crystal; space group; case; theory; result
Au4Sc2Si4Y; #71; 197Au Mössbauer spectrum; r²SCAN; "quadrupole splitting (Au) -0.84 mm/s; field gradient Vzz (Au) -7.53 ×10²¹ V/m²; field gradient's asymmetry (Au) 0.56"
Co3Fe2Ir2; #12; 193Ir Mössbauer spectrum; r²SCAN; "quadrupole splitting (Ir) 0.68 mm/s; field gradient Vzz (Ir) 4.01 ×10²¹ V/m²; field gradient's asymmetry (Ir) 0.81"
Au2BaZn9; #141; 197Au Mössbauer spectrum; r²SCAN; "quadrupole splitting (Au) 1.66 mm/s; field gradient Vzz (Au) 15.4 ×10²¹ V/m²; field gradient's asymmetry (Au) 0.34"
Ca8Ir2Ag; Cm; 193Ir Mössbauer spectrum; r²SCAN; "quadrupole splitting (Ir) -1.25 mm/s; field gradient Vzz (Ir) -8.10 ×10²¹ V/m²; field gradient's asymmetry (Ir) 0.17"
Sc4Ir2Al; R-3m; 193Ir Mössbauer spectrum; r²SCAN; "quadrupole splitting (Ir) 0.96 mm/s; field gradient Vzz (Ir) 6.25 ×10²¹ V/m²; field gradient's asymmetry (Ir) 0.00"
As2AuLa2O; #12; 197Au Mössbauer spectrum; r²SCAN; "quadrupole splitting (Au) 5.34 mm/s; field gradient Vzz (Au) 49.6 ×10²¹ V/m²; field gradient's asymmetry (Au) 0.29"
Zr3Au4Sn4; I-42m; 197Au Mössbauer spectrum; r²SCAN; "quadrupole splitting (Au) 0.61 mm/s; field gradient Vzz (Au) 5.59 ×10²¹ V/m²; field gradient's asymmetry (Au) 0.44"
AuCsH3K; #194; 197Au Mössbauer spectrum; r²SCAN; "quadrupole splitting (Au) 10.07 mm/s; field gradient Vzz (Au) 95.0 ×10²¹ V/m²; field gradient's asymmetry (Au) 0.00"
AuRh2Ti2; #127; 197Au Mössbauer spectrum; r²SCAN; "quadrupole splitting (Au) 2.16 mm/s; field gradient Vzz (Au) 20.3 ×10²¹ V/m²; field gradient's asymmetry (Au) 0.00"
As3AuLa2Pd4; #115; 197Au Mössbauer spectrum; r²SCAN; "quadrupole splitting (Au) 1.40 mm/s; field gradient Vzz (Au) 13.2 ×10²¹ V/m²; field gradient's asymmetry (Au) 0.00"
LaIrGa4; Cmcm; 193Ir Mössbauer spectrum; r²SCAN; "quadrupole splitting (Ir) 1.54 mm/s; field gradient Vzz (Ir) 9.72 ×10²¹ V/m²; field gradient's asymmetry (Ir) 0.39"
IrTeY4; #62; 193Ir Mössbauer spectrum; r²SCAN; "quadrupole splitting (Ir) 3.09 mm/s; field gradient Vzz (Ir) 19.9 ×10²¹ V/m²; field gradient's asymmetry (Ir) 0.18"